GGA-PBEsol run on YRu2GeSi in I4mm, tetragonal, biaxially strained by +2% in the (001) plane finished: strain energy E_s = 10.98 meV atom⁻¹, mean in-plane stress σ_∥ (positive = tensile) = 5.352 GPa
MACE-MPA-0 (machine-learned potential) run on MgFeNi2C in P4/mmm, tetragonal, -0.5% uniaxial strain parallel to [100] finished: strain energy E_s = 0.210 meV atom⁻¹, uniaxial stress (+ tensile, − compressive) = -1.230 GPa